Q: What does LAK on r2SCAN geometries give for C-substituted InAlP₂ (P-4m2, 6.25% of Al atoms replaced, dopant density 6.8×10²⁰ cm⁻³) (long-range-ordered alloy, q = 0 dopant with periodic images, r2SCAN lattice of the undoped host, site point group m, no SOC) (remark: not checked against measurements; another form is close in energy, and other methods may prefer it)?
A: The calculated mean energy of the majority-spin C p level in the gap relative to the VBM is 0.41 eV, the calculated bottom of the majority-spin C p level in the gap above the valence band edge is 0.35 eV, the calculated top of the majority-spin C p level in the gap above the valence band edge is 0.49 eV, the occupancy of the majority-spin C p level in the band gap is 100 % and the C character of the majority-spin C p level in the band gap is 31 %.